[r2SCAN+rVV10 with HSE06 band edges] Fm-3m CaS(100) on Pm-3m Ca3SnO(110): valence offset (film less substrate) = -3.71 eV, conduction offset (film less substrate) = -0.551 eV
[r2SCAN+rVV10] Fm-3m NaCl(110) on Pnma CaSnO3(100), fit 2: work of separation = 0.970 J/m², shortest distance across = 2.14 Å, interface dipole = -1.53 eV